First-principles data

GGA-PBEsol gives HgBaNaSb (F-43m, #216) a hole eff. mass (directional harmonic avg.) of 1.394 m₀, a modulus of rigidity (Hill average) of 12.33 GPa, a Young's modulus (Voigt–Reuss–Hill average) of 32.45 GPa, a single-crystal elastic constant C11 of 49.43 GPa and a single-crystal elastic constant C12 of 19.34 GPa.

r2SCAN+rVV10 gives ordered Sn0.6Ge0.4S2 (P-3m1, #164) a hole eff. mass (directional harmonic avg.) of 2.144 m₀, a modulus of rigidity (Hill average) of 23.11 GPa, a Young's modulus (Voigt–Reuss–Hill average) of 57.45 GPa, a single-crystal elastic constant C11 of 140.8 GPa and a single-crystal elastic constant C12 of 42.32 GPa.

PBEsol+D3(BJ) gives SrSiSO6 (P312, #149) (remark: doubtful) a hole eff. mass (directional harmonic avg.) of 5.852 m₀.

r²SCAN gives Na2SICl3Br2 (Fmm2, #42) (remark: doubtful) a hole eff. mass (directional harmonic avg.) of 1.056 m₀.

HISS predicts that Au3AlGa2O6 (C2/m) (remark: doubtful) has a hole eff. mass (directional harmonic avg.) of 0.342 m₀.

r²SCAN gives B4N3P (Pm, #6) a hole eff. mass (directional harmonic avg.) of 0.297 m₀.

HSE predicts that ScLaSe2O2 (Aea2, #41) (remark: doubtful) has a hole eff. mass (directional harmonic avg.) of 0.471 m₀.

r²SCAN predicts that Ba4PCl5 (Immm, #71) (remark: doubtful) has a hole eff. mass (directional harmonic avg.) of 2.788 m₀.

r2SCAN+D3(BJ)-ATM gives BiSb3S2Te4 (R3m, #160) a hole eff. mass (directional harmonic avg.) of 0.222 m₀.

r2SCAN+D3(BJ) predicts that ordered YClI0.5Br1.5 (P1, #1) (remark: doubtful) has a hole eff. mass (directional harmonic avg.) of 1.855 m₀.

LDA predicts that HfSnSi2O8 (Cmmm, #65) has a hole eff. mass (directional harmonic avg.) of 1.508 m₀.

r²SCAN gives ordered Na0.25Li0.75Cl0.75Br0.25 (Pm-3m, #221) (remark: doubtful) a hole eff. mass (directional harmonic avg.) of 1.144 m₀.

GLLB-SC predicts that SiGeC3 (Cm, #8) has a hole eff. mass (directional harmonic avg.) of 0.346 m₀.

MN15-L predicts that Pb2Li2Se3 (C2/m, #12) has a hole eff. mass (directional harmonic avg.) of 0.661 m₀.

TPSS predicts that K2GeBr4 (C2/m, #12) has a hole eff. mass (directional harmonic avg.) of 1.108 m₀.

MN15-L gives IrPbCsH6 (P3m1, #156) a hole eff. mass (directional harmonic avg.) of 3.995 m₀.

GGA-PBEsol predicts that Cs2CaI4 (I4/mmm) has a hole eff. mass (directional harmonic avg.) of 1.641 m₀, a modulus of rigidity (Hill average) of 5.10 GPa, a Young's modulus (Voigt–Reuss–Hill average) of 13.49 GPa, a single-crystal elastic constant C11 of 28.69 GPa and a single-crystal elastic constant C12 of 3.21 GPa.

LDA gives Al6PAs3Sb2 (P-4m2) a hole eff. mass (directional harmonic avg.) of 0.221 m₀.

GGA-PBEsol predicts that OsCa2O6 (P-3, #147) (remark: doubtful) has a hole eff. mass (directional harmonic avg.) of 2.271 m₀.

MGGAC gives BiYS2Se (P2/m, #10) (remark: doubtful) a hole eff. mass (directional harmonic avg.) of 1.255 m₀.

GGA-PBEsol predicts that KSbTe2 (R-3m, #166) (remark: doubtful) has a hole eff. mass (directional harmonic avg.) of 1.033 m₀.

HSE gives Ca2AgCuS4 (C2/m) (remark: doubtful) a hole eff. mass (directional harmonic avg.) of 0.504 m₀.

LDA gives Ga2Al4SbAs5 (R3, #146) a hole eff. mass (directional harmonic avg.) of 0.190 m₀ and a ΔH_mix relative to Al2GaSb3 (R3) and Al2GaAs3 (R3) of 16.07 meV atom⁻¹.

MGGAC predicts that AuNaS2 (Pmmm, #47) has a hole eff. mass (directional harmonic avg.) of 0.861 m₀.